Calculated properties

Compound & System & Theory & Heat of solution of chromium on the hafnium sublattice [eV] & Solution energy of Cr on the Hf site at saturation [eV] & Cr_Hf defect relaxation volume ΔV_rel [Å^3] \\
\hline
B27 hafnium monoboride & dilute Cr dopant & DFT-LDA & 1.22 & 1.37 & -8.5 \\